[r²SCAN] AgMg2Ba8 (C2/m): atomisation energy per atom = 2.10 eV atom⁻¹, density of states at the Fermi energy = 0.83 per eV per atom, γ_band = 21.4 mJ/(mol K²), density = 3.81 g/cm³
[r²SCAN+rVV10 with HSE06 band edges] BiOF(001) on top of TiNiSn(100) (remark: this method missed its lab check): conduction band discontinuity ΔEc (positive if higher in BiOF) = 0.63 eV
[r²SCAN] Cr2GaRbO8 (C2/m), absolute temperature 300 K: phononic part of the thermal conductivity for heat flow along the crystallographic a axis = 1.3 W/m-K, lattice thermal conductivity κl in the b direction = 2.3 W/m-K, κ_lat (c axis) = 0.71 W/m-K
[r²SCAN] Cu2SrGeS4 (C2): rms atomic displacement of strontium per Cartesian direction at 298 K = 0.117 Å, rms atomic displacement of copper per Cartesian direction at 298 K = 0.154 Å, rms atomic displacement of germanium per Cartesian direction at 298 K = 0.096 Å, rms atomic displacement of sulfur per Cartesian direction at 298 K = 0.108 Å
[r²SCAN+rVV10] IrTaSe4 (Cm): iridium electric field gradient (Vzz) = 12.1 ×10²¹ V/m², ηQ(Ir) = 0.47, magnitude of CQ(Ir) = 239 MHz, highest-frequency Ir NQR line = 124 MHz
[r²SCAN] SiO2 (silica) (I-43m), absolute temperature 300 K: percent 4-phonon contribution to τ⁻¹ of heat-carrying phonons = 15, off-diagonal contribution to lattice thermal conductivity in percent = 16
[r²SCAN + spin-orbit coupling] Ti6Fe5Ir (Cmmm): MAE per unit volume = 0.63 MJ/m³, magnetocrystalline anisotropy energy = 0.13 meV per magnetic atom
[a dielectric-dependent hybrid + spin-orbit coupling] Ba0.5Pb0.5Zr0.5Sn0.5O3/LaLuO3, coherently strained to (001)-oriented Ba0.5Pb0.5Zr0.5Sn0.5O3 (remark: the hole barrier from the first layer into the second missed its lab check): valence band discontinuity ΔEv (positive if higher in Ba0.5Pb0.5Zr0.5Sn0.5O3) = -0.092 eV
[DD-RSH-CAM] keutschite (Cu2AgAsS4), N at the S position: (0/1-) charge transition level above the VBM = 0.68 eV, (0/1-) charge transition level below the CBM = 0.81 eV
[HSE06 + spin-orbit coupling] YKTe2 (R-3m): undoped a-axis Seebeck coefficient at 900 K = 47 uV/K
[r²SCAN] Pt5RhV2 (Amm2): ηQ(Rh) = 0.06
[HSE06 + spin-orbit coupling] SrCaZnAsP (Cmc21): Seebeck coefficient α at 600 K without doping = -293 uV/K
[r²SCAN] AlAuMg2 (P6_3/mmc), recoil-free γ-ray resonance absorption by gold-197: quadrupolar splitting for Au = 0.90 mm/s, gold electric field gradient (Vzz) = 8.50 ×10²¹ V/m², ηQ(Au) = 0.00
[r²SCAN+U] V5MgO12 (P1): rms atomic displacement of magnesium per Cartesian direction at 298 K = 0.090 Å, rms atomic displacement of vanadium per Cartesian direction at 298 K = 0.085 Å, rms atomic displacement of oxygen per Cartesian direction at 298 K = 0.115 Å
[r²SCAN+rVV10] PtIrS4 (C2/m), 193Ir Mössbauer spectrum: quadrupolar splitting for Ir = 1.99 mm/s, iridium electric field gradient (Vzz) = 12.8 ×10²¹ V/m², ηQ(Ir) = 0.11
[r²SCAN] AlMn3Zr2 (C2/m): elastic modulus c44 = 77.7 GPa, elastic modulus c55 = 71.8 GPa, elastic modulus c66 = 74.0 GPa, elastic modulus c15 = -1.5 GPa, elastic modulus c25 = 5.8 GPa, elastic modulus c35 = -7.9 GPa
[r²SCAN] OsYPO (P4/nmm): osmium electric field gradient (Vzz) = 23.3 ×10²¹ V/m², ηQ(Os) = 0.00, magnitude of CQ(Os) = 484 MHz, highest-frequency Os NQR line = 242 MHz
[r²SCAN+rVV10] Ba7AuBi2O2 (I4/mmm): gold electric field gradient (Vzz) = 2.31 ×10²¹ V/m², ηQ(Au) = 0.59, magnitude of CQ(Au) = 30.6 MHz, highest-frequency Au NQR line = 16.2 MHz
[HSE06 + spin-orbit coupling] MgS (magnesium sulfide) (R3m), conduction electrons: Seebeck coefficient α for a doping density of 1e+18/cm³ at room temperature = -326 uV/K, Seebeck coefficient α for a doping density of 1e+19/cm³ at room temperature = -145 uV/K, Seebeck coefficient α for a doping density of 1e+20/cm³ at room temperature = -36 uV/K
[HSE06 + spin-orbit coupling] BaIn2As2 (P2/m): Seebeck coefficient α at room temperature without doping = -530 uV/K
[r²SCAN] amorphous Nb2Si2O9/GaN stack (remark: a learned potential made the glass): density ρ of the insulating film = 3.014 g/cm³, electronic dielectric constant of the gate insulator = 2.962
[HSE06 + spin-orbit coupling] 19H-silicon carbide (P3m1), conduction electrons: Seebeck coefficient α for a doping density of 1e+18/cm³ at 600 K = -556 uV/K, Seebeck coefficient α for a doping density of 1e+19/cm³ at 600 K = -359 uV/K, Seebeck coefficient α for a doping density of 1e+20/cm³ at 600 K = -176 uV/K, Seebeck coefficient α for a doping density of 1e+21/cm³ at 600 K = -52 uV/K
[r²SCAN] PdIrCaGe2 (I-4m2), recoil-free γ-ray resonance absorption by iridium-193: quadrupolar splitting for Ir = -1.46 mm/s, iridium electric field gradient (Vzz) = -9.47 ×10²¹ V/m², ηQ(Ir) = 0.00
[r²SCAN+U] Mg30MnAlO32 (P4/mmm): manganese 3d occupation number per atom = 5.9